Compound & Space group & Functional & Plasma energy ħω_p [eV] & √⟨v_F²⟩ [×10⁵ m/s] & Figure of merit ρ$_{0λ}$ [×10⁻¹⁶ Ω m²] & Lowest plasma frequency ω$_{p}$ [eV] & Plasma frequency along the direction where it is highest [eV] & ρ$_{0λ}$ along the best axis [×10⁻¹⁶ Ω m²] \\
\hline
Ir$_{2}$MgLa$_{2}$ & C2/c & r2SCAN & 2.20 & 3.38 & 36.4 & 1.82 & 2.60 & 27.0 \\
Ti4Ta4Mo3 & C2/m & r2SCAN & 3.45 & 2.80 & 12.7 & 2.54 & 4.22 & 8.59 \\
Bi$_{4}$Pt$_{3}$PdBa$_{2}$ & P$\bar{4}$m2 & r2SCAN+rVV10 & 3.80 & 5.06 & 19.4 & 2.04 & 4.42 & 14.3 \\
Au$_{5}$Cu & Cmmm & r2SCAN & 7.94 & 12.0 & 9.79 & 7.75 & 8.16 & 9.41 \\
Pd2GdGe2 & I4/mmm, #139 & r2SCAN & 4.82 & 5.90 & 13.4 & 4.06 & 6.07 & 9.10 \\
Nb3BP & Cmcm & r2SCAN & 4.07 & 4.46 & 14.0 & 3.85 & 4.42 & 12.6 \\
GaCo$_{2}$Mg$_{2}$ & Immm & r2SCAN & 4.15 & 5.06 & 16.4 & 2.27 & 6.04 & 9.00 \\
Al$_{5}$Co$_{4}$V & P4/mmm & r2SCAN & 2.54 & 3.89 & 30.7 & 1.25 & 2.98 & 22.6 \\